YCd4SbO4 (P4/mmm) / HSE06 hybrid DFT / calculated energy band gap 0.56 eV
CuPt-ordered In₂AsSb / DFT-LDA / lowest optical phonon frequency at Γ (imaginary shown as negative) 36.28 cm-1